First-principles data

Within r²SCAN+rVV10//rev-vdW-DF2, CH₂CF₂(a) → CHCF₂(a) + H(a) on the Ir(100) facet (remark: the same calculation in rev-vdW-DF2 missed its lab check) is found to have an energy barrier for the surface reaction from the adsorbed initial state of 0.35 eV and an apparent activation barrier, referenced to the gas-phase reactant of -1.59 eV.

the dissociation of NbF₅* into NbF₄* and F* on the Si-terminated NbSi₂(101̄2) surface precovered with 13.7 Si atoms/nm² (periodic surface cell of 1.53 square nanometres) was studied in r²SCAN+rVV10//rev-vdW-DF2 (remark: the same calculation in rev-vdW-DF2 missed its lab check on clean surfaces' barriers; a ligand has nearly left the adsorbed molecule; the layer has a lower arrangement that the search missed), where its energy barrier for the surface reaction from the adsorbed initial state equals 0.03 eV.

Within optB88-vdW//rev-vdW-DF2, the reaction Si2H6* → 2 SiH3* on Ni/Si-terminated NiSi(111) precovered with 1.3 iPr-amd per nm² (1.54 nm² cell, iPr-amd: N,N'-diisopropylacetamidinate) (remark: the same calculation in rev-vdW-DF2 missed its lab check on clean surfaces' barriers; an adsorbed state may be short-lived) is found to have an energy barrier for the surface reaction from the adsorbed initial state of 0.86 eV.

Within optB88-vdW//rev-vdW-DF2, the reaction Ru(cymene)(tmm)* → Ru(tmm)* + cymene* on Ru(0001) precovered with 1.9 tmm per nm² (1.59 nm² cell, cymene: p-cymene, tmm: trimethylenemethane) (remark: the same calculation in rev-vdW-DF2 missed its lab check on clean surfaces' barriers; DFT didn't follow the whole path) is found to have an energy barrier for the surface reaction from the adsorbed initial state of 1.34 eV and an apparent activation barrier, referenced to the gas-phase reactant of 0.05 eV.

the reaction CH3N(CH)CH3* → N(CH3)2* + CH* on Al/Cu-terminated θ-CuAl2(101) was studied in RPBE//rev-vdW-DF2, where its energy barrier for the surface reaction from the adsorbed initial state equals 0.79 eV.

the reaction Rh(EtCp)(cod)* → Rh(cyclo[C(CHCH3)CHCHCHCH])(cod)* + H* on Rh(211) (cod: 1,5-cyclooctadiene) was studied in r²SCAN+rVV10//rev-vdW-DF2 (remark: the same calculation in rev-vdW-DF2 missed its lab check; an adsorbate's ring lies on the surface, and has nearly left its metal; the slab's lower magnetic state isn't used), where its energy barrier for the surface reaction from the adsorbed initial state equals 0.46 eV.

Within r²SCAN+rVV10//rev-vdW-DF2, the reaction AlH2(acac)* → AlH(acac)* + H* on Al/Cu-terminated η2-CuAl(001) (axes b < c < a) (acac: acetylacetonate) (remark: the same calculation in rev-vdW-DF2 missed its lab check) is found to have an energy barrier for the surface reaction from the adsorbed initial state of 0.67 eV and an apparent activation barrier, referenced to the gas-phase reactant of -2.23 eV.

Within RPBE//rev-vdW-DF2, the reaction RhCl3* → RhCl2* + Cl* on Si-terminated MnP-type RhSi(011) (axes b < a < c) precovered with 7.6 Cl per nm² (periodic surface cell of 1.58 square nanometres) (remark: the layer rearranges into a higher form than its reference, and a lower one may exist; an adsorbed state may be short-lived; the reactant is unbound in this method, so this means little) is found to have an energy barrier for the surface reaction from the adsorbed initial state of 0.25 eV.

the reaction SiH3N(CH3)2* → SiH2N(CH3)2* + H* on Si-terminated tetragonal MoSi2(112) precovered with 3.6 (Cp) per nm² (periodic surface cell of 1.65 square nanometres) was studied in optB88-vdW//rev-vdW-DF2 (remark: the same calculation in rev-vdW-DF2 missed its lab check on clean surfaces' barriers; the layer rearranges into a higher form than its reference, and a lower one may exist; the search may have missed a lower arrangement of the layer), where its energy barrier for the surface reaction from the adsorbed initial state equals 1.23 eV and its apparent activation barrier, referenced to the gas-phase reactant equals 0.68 eV.

Within RPBE//rev-vdW-DF2, the surface reaction CH₃CHCH₂N(CH₃)CH₃_ads → CH₃CHCH₂_ads + N(CH₃)₂_ads on Ni₂Al₃(101̄1), Al termination is found to have an energy barrier for the surface reaction from the adsorbed initial state of 1.11 eV.

Within optB88-vdW//rev-vdW-DF2, Al(C₂H₅)₃(a) → Al(C₂H₅)₂(a) + C₂H₅(a), RuAl(110), Al/Ru termination (remark: the same calculation in rev-vdW-DF2 missed its lab check) is found to have an energy barrier for the surface reaction from the adsorbed initial state of 0.41 eV and an apparent activation barrier, referenced to the gas-phase reactant of -1.90 eV.

the reaction Hf(CH3O)(CH3)* → Hf(CH3)* + CH3O* on Hf/N-terminated HfN(100) was studied in RPBE//rev-vdW-DF2, where its energy barrier for the surface reaction from the adsorbed initial state equals 1.66 eV.

Within r²SCAN+rVV10//rev-vdW-DF2, the reaction CH3OH* → CH3* + OH* on Mo(321) precovered with 6.3 I per nm² (1.11 nm² cell) (remark: the same calculation in rev-vdW-DF2 missed its lab check on clean surfaces' barriers; a structure isn't fully relaxed; the program warned about an electronic state) is found to have an energy barrier for the surface reaction from the adsorbed initial state of 1.12 eV, an activation barrier for the back reaction starting from separately adsorbed products of 2.65 eV, an apparent activation barrier, referenced to the gas-phase reactant of 0.26 eV and a change in transition-state energy from the clean surface, with both energies relative to the gas of 0.69 eV.

Within rev-vdW-DF2, the reaction PH3* → PH2* + H* on Si-terminated Mo5Si3(110) (remark: this method missed its lab check) is found to have an energy barrier for the surface reaction from the adsorbed initial state of 0.03 eV and an apparent activation barrier, referenced to the gas-phase reactant of -1.37 eV.

Within r²SCAN+rVV10//rev-vdW-DF2, the elementary step AlCl₃* → AlCl₂* + Cl* on the Al/Ni-terminated NiAl(110) surface precovered by 3.0 Me-amd nm⁻² (1.64 nm² cell, Me-amd: N,N'-dimethylacetamidinate) (remark: the same calculation in rev-vdW-DF2 missed its lab check on clean surfaces' barriers) is found to have an energy barrier for the surface reaction from the adsorbed initial state of 0.13 eV.

Within rev-vdW-DF2, the reaction Hf(N(CH3)2)(Cp)* → Hf(N(CH3)2)* + (Cp)* on Si-terminated HfSi(210) (axes b < c < a) (remark: this method missed its lab check; the saddle has no imaginary mode on a rigid slab; a much lower path may exist) is found to have an energy barrier for the surface reaction from the adsorbed initial state of 2.10 eV.

the reaction NH₃* → NH₂* + H* on Ru/Si-terminated CsCl-type RuSi(110) precovered with 10.3 Si per nm² (periodic surface cell of 0.97 square nanometres) was studied in rev-vdW-DF2 (remark: this method missed its lab check on clean surfaces' barriers), where its energy barrier for the surface reaction from the adsorbed initial state equals 0.43 eV, its activation barrier for the back reaction starting from separately adsorbed products equals 0.71 eV, its apparent activation barrier, referenced to the gas-phase reactant equals -0.32 eV and its change in transition-state energy from the clean surface, with both energies relative to the gas equals -0.77 eV.

the reaction Co(iPr-dad)2* → Co(CH3CH(CH3)NCHCNCH(CH3)CH3)(iPr-dad)* + H* on Co/Si-terminated CoSi(100) precovered with 5.1 Cl per nm² (1.56 nm² cell, iPr-dad: 1,4-diisopropyl-1,4-diazabutadiene) was studied in RPBE//rev-vdW-DF2 (remark: the barrier may be far too high, as the path may not begin at the reactant's lowest pose; the reactant is unbound in this method, so this means little), where its energy barrier for the surface reaction from the adsorbed initial state equals 1.60 eV.

Within rev-vdW-DF2, the decomposition of SiH₄* to SiH₃* + H* over silicon-terminated NiSi₂(111) with preadsorbed chlorine (7.8 atoms/nm²) (periodic surface cell of 1.15 square nanometres) (remark: this method missed its lab check on clean surfaces' barriers; the surface itself rearranges; the layer rearranges into a higher form than its reference, and a lower one may exist) is found to have an energy barrier for the surface reaction from the adsorbed initial state of 1.77 eV, an activation barrier for the back reaction starting from separately adsorbed products of 0.76 eV, an apparent activation barrier, referenced to the gas-phase reactant of 1.63 eV and a change in transition-state energy from the clean surface, with both energies relative to the gas of 1.02 eV.

Within optB88-vdW//rev-vdW-DF2, the reaction Sc(cyclo[C(CH2)CHCHCHCH])(MeCp)2* → Sc(MeCp)2* + cyclo[C(CH2)CHCHCHCH]* on Al/Sc-terminated Al3Sc(111) (remark: the same calculation in rev-vdW-DF2 missed its lab check; a bond is so stretched that an adsorbate may be little more than its pieces; an adsorbate's ring lies on the surface, and has nearly left its metal; the surface itself rearranges) is found to have an energy barrier for the surface reaction from the adsorbed initial state of 0.36 eV.

Within r²SCAN+rVV10//rev-vdW-DF2, the elementary step CH₂* → CH* + H* on D0₂₃-type ZrAl₃(110) with Al termination (remark: the same calculation in rev-vdW-DF2 missed its lab check) is found to have an energy barrier for the surface reaction from the adsorbed initial state of 1.28 eV.

Within RPBE//rev-vdW-DF2, the reaction Si2Cl6* → SiCl2SiCl3* + Cl* on Si-terminated IrSi(011) (axes b < a < c) precovered with 7.6 Cl per nm² (periodic surface cell of 1.57 square nanometres) (remark: the layer rearranges into a higher form than its reference, and a lower one may exist; the reactant is unbound in this method, so this means little) is found to have an energy barrier for the surface reaction from the adsorbed initial state of 4.56 eV.

the dissociation of adsorbed CH₃NHCH into adsorbed CH₃NHC and H on the Co/Si-terminated CoSi₂(110) surface was studied in RPBE//rev-vdW-DF2, where its energy barrier for the surface reaction from the adsorbed initial state equals 0.87 eV.

Within optB88-vdW//rev-vdW-DF2, Mo(NH₂)I₄(ad) → Mo(NH)I₄(ad) + H(ad) on β-Mo₂N(001) (Mo/N-terminated) (remark: the same calculation in rev-vdW-DF2 missed its lab check; close to its periodic image, so may depend on the cell's size) is found to have an energy barrier for the surface reaction from the adsorbed initial state of 1.36 eV.